ZrMg2GeO6 (R3) by HSE06 → mean electron mass 1.00 m_e
indium gallium aluminum antimonide (InGaAl2Sb4) (P222), +1.12% [010]/[100] shear strain by HSE06 → theoretical band gap 0.00 eV
intermetallic Rh8Au (I4/mmm) by r2SCAN → density of states within about 0.2 eV of the Fermi level 1.496 states/eV per atom
Ne (Im-3m), biaxial ε∥ = +1%, (001) plane by HSE06+D3 → mean electron mass 0.76 m_e; vs observed: unstrained Ne (solid, Fm-3m): electron mass 0.5 m_e (from Wannier series of Xe impurity, impurity exciton spectra)
K4Na2SbBi (P-6m2) by r2SCAN (remark: without LO-TO splitting) → top optical phonon 154 cm-1
ZrNi2Si2 (I4/mmm), +2% biaxial strain in the (100) plane by PBEsol → density of states within about 0.2 eV of the Fermi level 0.634 states/eV per atom, energy relative to the unstrained cell 9.893 meV/atom, mean in-plane stress, positive in tension 5.729 GPa
Cu3AgNb4O12 (P1) by r2SCAN → lattice constant a 5.216 Å, lattice constant b 5.619 Å, lattice constant c 7.766 Å, density 6.310 g/cm³, mean distance to the nearest neighbour 1.937 Å, shortest distance from O to its first shell of neighbours 1.867 Å
intermetallic Zr2Sn (P4/nmm) by PBEsol+SOC (remark: doubtful: it includes the strain energy of another functional's geometry) → energy of formation -0.51 eV/atom
InPS3 (Immm) by PET-OMat-S (machine-learned potential) → energy of formation -0.27 eV/atom
lanthanum silver gold oxide (La6AgAuO12) (C2/m) by rMS-RPBEl → theoretical band gap 1.57 eV
Sn2TiO4 (P42/mbc), +1.5% uniaxial strain along [110] by PBEsol → volume 15.3 Å³/atom
CdI2-type NiO2, under uniaxial strain of -1.5% in the [0001] direction by r2SCAN+D3(BJ) → volume 9.6 Å³/atom
InAl4P2Sb3 (Imm2) by revPBE0 → theoretical smallest direct gap 2.180 eV
cyclododecasulfur (S), biaxial ε∥ = +0.8%, (010) plane by evGW0@r2SCAN → theoretical band gap 3.84 eV; vs observed: unstrained S (native sulfur, Fddd): band gap 2.6 eV (approximate)
intermetallic Ni3Co7 (C2/m) by EAM (force field) → bulk modulus 179 GPa
WNbS3Se (P3m1) by optB86b-vdW → density of states within about 0.4 eV of the Fermi level 0.385 states/eV per atom
KAuSe2O8 (P-1) by PBEsol → shear modulus (Hill average) 5.27 GPa, Young's modulus (Hill average) 13.56 GPa, Poisson's ratio (Hill average) 0.288, longitudinal speed of sound in a polycrystal 2.114 km/s, transverse speed of sound in a polycrystal 1.154 km/s
Al4BAs5 (I-4m2) by GFN1-xTB (tight binding) (remark: without LO-TO splitting) → top optical phonon 539 cm-1
BaCuTeO6 (P312) by PBEsol → density of states within about 0.4 eV of the Fermi level 0.478 states/eV per atom
YAl2Ga6 (P6/mmm) by r2SCAN-L (remark: doubtful: the k-mesh, or the interpolation on it, may be too coarse) → density of states within about 0.2 eV of the Fermi level 0.351 states/eV per atom
Ag4Y4Se3STe4 (Pm), +3.6% [001]/[010] shear strain by HSE06 → theoretical smallest direct gap 2.268 eV, hole mass (harmonic mean over directions) 0.655 m_e, energy relative to the unstrained cell 2.479 meV/atom, shear stress 0.810 GPa
Hg2Zn3S4Se (I-4m2) by PBEsol → hole mass (harmonic mean over directions) 0.151 m_e
NiAs-type VS (P6_3/mmc), pressure: 2.5 GPa by vdW-DF3-opt1 → density of states within about 0.2 eV of the Fermi level 0.732 states/eV per atom, mean Fermi velocity 3.693 10⁵ m/s
tin lead selenide (Sn5PbSe8) (C2/m) by rVV10 → energy of formation -0.39 eV/atom